DFT results

Crystal & Space group & Case & Method & Result \\
\hline
cubic Y$_2$Ir$_2$O$_7$ (yttrium iridate) & Fd$\bar{3}$m, no. 227 & - & DFT-PBEsol & density of states N(E) averaged over approximately E$_F$ ± 0.4 eV 0.424 states/eV per atom; Hill shear modulus 81.42 GPa; Young's modulus E in the Hill approximation 217.1 GPa; elastic constant C$_{11}$ 333.7 GPa; elastic constant C$_{12}$ 158.3 GPa; elastic constant C$_{44}$ 77.51 GPa \\
SiO2 & P212121 & Te substituting for Si (site 1 of 2), 1 in 8 & hybrid DFT (HSE06) & substitution energy 7.4 eV \\
tetragonal Ti$_4$Ag$_3$ & I4/mmm, no. 139 & (1 1 0) slab, 8.1 Å slab & EAM (force field) & surface energy σ 1.2 J m-2 \\
CuBiO2 & C2/m & (010) surface, 9.0 Å film & r2SCAN+D3(BJ) & surface energy σ 0.5 J m-2 \\
Cs2PdHgCl6 & I4/mmm & (100) surface, 3.7 Å film & DFT (r2SCAN) & valence band maximum below the vacuum level 5.9 eV \\
hexagonal ScAuAl & P$\bar{6}$2c, no. 190 & - & DFT-PBEsol & density of states N(E) averaged over approximately E$_F$ ± 0.4 eV 0.460 states/eV per atom \\
tetragonal Na$_2$HgSnSe$_4$ & I$\bar{4}$, no. 82 & - & hybrid DFT (HSE06) & calculated largest energy gap near the Fermi level 1.987 eV; calculated electronic gap between occupied and empty levels 1.987 eV \\
ScIn2S4 & Imma & Sn substituting for In (4-fold site), 1 in 8 & AM05 & density of states N(E) averaged over approximately E$_F$ ± 0.4 eV 0.323 states/eV per atom \\